Simulation summary

Crystal & Space group & System & Method & Remark & Quadrupole coupling eQVzz/h of ²⁷Al [MHz] & Net spin on the atom (in its Voronoi cell) [electrons] \\
\hline
baddeleyite-type HfO$_2$ & - & aluminum-hydrogen pair (Al$_\text{Hf}$–H$_\text{i}$), charge -1, spin 1/2, about C1 symmetry, nucleus: Al with 6 O at 1.87 to 2.13 Å, part of the defect, 4.24 Å from the atom with the most spin & DD-PBE0 on HSE06 geometries & this charge is never the stable one & 6.02 & 0.000 \\
alpha-Al2O3 & R-3c & vacancy of Al, charge -2, spin 1/2, about C1 symmetry, nucleus: Al with 6 O at 1.86 to 1.94 Å, 1.89 Å from the atom with the most spin & PBEsol on HSE06 geometries & - & -2.79 & -0.003 \\